First-principles data

Task: estimate the DFT-PBEsol result for BiLiO3 in R3c, No. 161 (constrained to the LiNbO3 lattice).
Answer: average electron effective mass 0.44 m₀

Task: estimate the DFT (r2SCAN) result for MgGaInO4 in R3m, No. 160 ((0001) plane strained biaxially by +1.6%).
Answer: average electron effective mass 0.26 m₀